formula & case & theory & remark & Al-O bond length (min) [angstrom] & longest Al-O bond distance [angstrom] & Al–N bond length to the adsorbate [angstrom] \\
\hline
amorphous Al$_2$O$_3$ surface with OH at an areal density of 7.2 nm⁻² & surface Al atom (bonded to 5 O, and to N of the adsorbate; 1.8 Å below the adsorbate-free surface's top heavy atom) beside intact adsorbed SiH3(NEt2), surface coverage 0.90 nm⁻² & r²SCAN+rVV10 & one small patch, and a learned potential made the glass; the surface is metastable, as it has a lower form & 1.83 & 2.26 & 2.12 \\